crystal & space group & theory & remark & result \\
\hline
CsTiW3Si8N16 & P-6m2 & r²SCAN & - & volume 12.9 Å³ per atom \\
LiMg$_7$O$_{24}$Ti$_8$ & R3, No. 146 & r²SCAN+U & the magnetic order is undecided & net magnetic moment 0.03 μB per atom \\
pyrochlore lanthanum stannate(110) & - & r²SCAN & - & ionization potential 4.77 eV \\
Ag$_2$GaInSe$_2$Te$_2$ & C2, No. 5 & r²SCAN+rVV10 & - & net magnetic moment 0.00 μB per atom \\